With r²SCAN+rVV10, we obtain for the ligand transfer F* + SiCl2(CH3)2 → Cl* + SiFCl(CH3)2, which hands Cl to a top Si atom (originally bonded to 3 N and 1 F) on β-phase Si3N4(0001) with surface densities of 6.0 nm⁻² for fluorine and 6.0 nm⁻² for NH (1.50 nm² cell) an interatomic Cl-Si distance in the activated complex (bond made by the reaction) of 2.36 Å, an interatomic Si-F distance in the activated complex (bond made by the reaction) of 1.72 Å, a r(Si-Cl) at the TS, bond broken of 2.52 Å, a r(F-Si) at the TS, bond broken of 2.11 Å and a minimum possible magnitude of the TS imaginary frequency of 118 cm⁻¹.